Computed values

| crystal | space group | theory | Re ε_r at 633 nm wavelength | imaginary part of the dielectric constant at a wavelength of 633 nm |
|---|---|---|---|---|
| Na4PaO5 | I4/m, tetragonal | r2SCAN meta-GGA | 3.6 | 1.9 |
| BaSbBr | P2_1/m, monoclinic | r²SCAN+rVV10 | -1.4 | 15 |